DFT results

formula & symmetry & system & functional & remark & ¹³⁹La A-tensor principal component (smallest in magnitude) [MHz] & ¹³⁹La A-tensor principal component (intermediate in magnitude) [MHz] & ¹³⁹La A-tensor principal component (largest in magnitude) [MHz] \\
\hline
hexagonal La2O3 & P-3m1 & Al on La's site, charge -1, spin 1/2, about Cs symmetry, nucleus: La with 7 O at 2.32 to 2.73 Å, 3.86 Å from the atom with the most spin, mean of 2 alike & hybrid DFT (HSE06) & hardly checked against measurements for such a metal; the cell is far too small for this state; the orbital term is left out, and may be large; the isotropic part lacks core polarization & 20.0 & 20.9 & 21.2 \\